Q: What does HSE06-D3(BJ)//r2SCAN+rVV10 give for the reaction Mg* + 2 F* + CO(g) → Mg vacancy + MgF2(CO)(g) at a top Mg atom (originally bonded to 5 F) on MgF2(110) (1.58 nm² cell) (remark: not checked against measurements)?
A: The overall ΔE per removed atom is 5.50 eV.

Q: What does rev-vdW-DF2 give for Pt in place of one Rh atom 5.2 Å below the Rh(110) surface?
A: The Δz of Pt from the topmost clean-surface atoms (positive outward) is -5.23 Å, the off-center displacement of Pt is 0.00 Å, the Pt–Rh NN distance is 2.67 Å, the atoms-in-molecules (AIM) charge of platinum is -0.26 e and the largest atomic displacement in the host lattice is 0.03 Å.

Task: estimate the scalar-relativistic PBE0 result for an isolated neutral P–Co atom pair (lowest unrestricted SCF solution located) (remark: unlike r2SCAN's).
Answer: N↑ − N↓ at 1.5 Å separation 4 and N↑ − N↓ at 1.8 Å separation 2

Task: estimate the PBE0-D3(BJ)//ωB97X-D3(BJ) result for the gas-phase ion-pair formation e⁻ + AlH(iPr) → AlH⁻ + iPr⁺ + e⁻ (remark: not checked against measurements).
Answer: thermodynamic threshold energy at 0 K 8.63 eV

Q: What does RPBE//r2SCAN+rVV10 give for the etch step *MoO2 + *F → MoO2F(g) (the Mo is an adatom, and takes F from the terrace) on Mo(110) with 3.6 F per nm² on its terrace (1.12 nm² cell) (remark: not checked against measurements; a higher saddle may lie on the way)?
A: The activation energy barrier is 0.98 eV and the reverse activation barrier relative to the adsorbed products is 0.26 eV.

Q: What does r2SCAN ΔSCF give for the (Ge_Ga–O_N) defect complex in GaN (charge 0, atom: Ga with 1 O at 1.89 Å and 3 N at 1.94 to 1.95 Å, 1.9 Å from the defect) (remark: such values missed their lab check, which had only other elements)?
A: The Ga 2p BE shift vs. pristine crystal is 0.16 eV, the initial-state Ga 2p binding-energy shift with respect to the pristine crystal is 0.13 eV and the final-state contribution to the Ga 2p core-level shift relative to the perfect crystal is 0.03 eV.

Q: What does PBE0-D3(BJ)//ωB97X-D3(BJ) give for the gas-phase dissociation SiH(vinyl) → Si(vinyl) + H (remark: not checked against measurements)?
A: The bond cleavage energy at 0 K is 3.03 eV.

Task: estimate the r²SCAN result for fcc-Ir(111)/N/fcc-Ir(111) with an interfacial N areal density of 6.9 nm⁻² (from bottom to top, no twist between close-packed directions, aligned leads) (remark: an idealized interface).
Answer: average net charge of the interlayer's nitrogen atoms from Bader partitioning -0.84 e and d_min(N-Ir) 1.87 Å